Calculated properties

* AuMg [P6<sub>3</sub>/mmc, no. 194]: DFT (r2SCAN) calculated band gap 0.0 eV